BiAlO$_3$ (space group R3m, no. 160), +2.4% equibiaxial strain in (0001) by DFT-r2SCAN (remark: doubtful) => shortest Bi–neighbor distance in the first coordination shell 2.241 Å, maximum first-shell Bi–neighbour separation r$_{max}$ 2.241 Å